Calculated properties

orthorhombic PdCoZnO4 (101) in Imma, no. 74, top layer Co, then Zn and, on the other side, top layer Zn, then 3 O / r²SCAN / surface energy γ̄ (mean of top and bottom surfaces) 1.36 J/m^2 / average of the principal surface stresses (mean of both faces, tension positive) -1.2 N/m
rhombohedral LaGaO3 in R-3c / r²SCAN / heat of formation -3.0 eV per atom
orthorhombic ScAsS3 in Pnma, no. 62, interstitial S / r2SCAN+rVV10 with HSE06 band edges (remark: further charges may be stable) / E_ZPL (hole capture, initial charge +1) 0.83 eV / dFC (hole capture, initial charge state +1) 0.70 eV / average vibrational quantum for hole capture by a center of charge +1 11 meV / HR factor S, lower limit (h⁺ capture, charge state +1) 61.7 / crossing-point barrier for nonradiative multiphonon hole capture by the center in charge state +1 0.01 eV
monoclinic SnLi2Se3 (11-1) in Cc, no. 9, top layer 2 Se, then 2 Li, from the bulk band edges / r2SCAN+rVV10 / EA 4.3 eV
spinel Sc2CdSe4, F dopant on a Se site / HSE / (0/+1) donor level above the valence band 1.34 eV / (0/+1) donor level below the conduction band 0.01 eV
cubic Ti4ON3 in Pm-3m, no. 221, dilute Sb solute / r²SCAN (remark: it replaces Ti; with a chemical potential of -1.0 eV for the replaced atom) / enthalpy of solution from the pure element 7.22 eV
tetragonal tin dioxide in P42/mnm, no. 136, Cr_{i} migration, rutile, charge state +3, unpaired electrons: 3 / r²SCAN (remark: By the program's test, r2SCAN's top is a crossing of two electronic states, and not a smooth saddle) / E_mig along [0 0 1] 1.75 eV / Em (3D, upper bound) 2.55 eV
hexagonal WC in P-6m2, C migration by the vacancy mechanism, path: the easiest / r2SCAN on a learned potential's paths / barrier height for migration 3.72 eV